Ca-Ta co-doped m-Hf0.5Zr0.5O2 (P21/c), 3.12 cat% Ca and 6.25 cat% Ta, no applied stress, one SQS realization with cell contents Zr15Hf14Ta2CaO64 by r2SCAN+rVV10 => cell angle beta 99.1 degrees, volume/cation 34.58 Å³